First-principles data

| Compound | System | Theory | Remark | Binding energy per atom against free atoms (positive if bound) [eV] |
|---|---|---|---|---|
| W_2/Si(100)-(2×1) with each dimer capped by one NH2 and one H, all NH2 groups lying along one side of the row | lowest form found, including any reaction with the surface | HSE06+D3(BJ)//r²SCAN+rVV10 | the same calculation in r2SCAN+rVV10 missed its lab check; may include a change of the surface itself; an atom lies within the surface; it reacts with the surface, and a lower structure may well be missing; the program warned about an electronic state | 5.29 |
| Nb_5 cluster supported on a MoS2 monolayer | lowest form found, unreacted with the surface | GGA-PBEsol | the same calculation in r2SCAN+rVV10 missed its lab check; rests on an intact structure that is metastable against reacting with the surface; the program warned about an electronic state | 5.43 |